Simulation summary

* Pt2GaSn intermetallic (space group Fdd2, no. 43): DFT-PBEsol ρ 13.22 g/cm3, mean NN distance 2.594 angstrom, cell parameter a 10.93 angstrom, b lattice parameter 14.06 angstrom, lattice parameter c 7.570 angstrom, average distance from the Ga site to its 6 nearest neighbors 2.585 angstrom
* Ti2NiAl3 intermetallic (space group R-3m, no. 166), on the lattice of Hf2NiAl3: DFT-HSE06 bulk modulus 88 GPa
* Ni3P2 (space group P-4m2): TM electronic DOS in a window of about ±0.2 eV centered on the Fermi energy 0.752 states/eV per atom
* LuCo2As2 (lutetium cobalt arsenide) (space group I4/mmm, no. 139): PBEsol+DMFT largest local d moment surviving at long times in the paramagnet 0.393 Bohr magnetons, largest instantaneous d-electron local moment 1.385 Bohr magnetons, QP mass enhancement 1.703
* Sr3Sc2O6 (strontium scandium oxide) (space group I4/mmm, no. 139), +6.75% shear strain between [100] and [001]: DFT-PBEsol electron effective mass m* 1.32 m₀
* C2H6Zn (space group P2_1/c, no. 14), at 8 GPa: HSE06+D3 theoretical band-gap energy 4.93 eV
* ordered Hf0.5Ti0.5As0.5Sb0.5 (space group P3m1, no. 156), P3m1 order with 25% unlike pairs: HSE12 (remark: doubtful: it includes the strain energy of another functional's geometry) ΔE vs. P63mc order -55.02 meV/atom
* CoAg3Cu4 intermetallic (space group P2/m, no. 10): DFT-HSE06 magnetization M 0.25 μB/atom
* gamma-Si3N4 (space group Fd-3m, no. 227): GFN1-xTB (tight binding) theoretical minimum direct band gap 4.548 eV [lab value: band gap = 5.05 eV (γ, spinel, direct)]
* LuFeC2 (lutetium iron carbide) (space group P4/nmm, no. 129): DFT-r2SCAN magnetization M 0.48 μB/atom
* NbSn2Se5S (space group Cm, no. 8): r2SCAN+D3(BJ) electronic DOS in a window of about ±0.2 eV centered on the Fermi energy 0.211 states/eV per atom
* β′-MoO3: DFT-PBEsol electron effective mass m* 0.41 m₀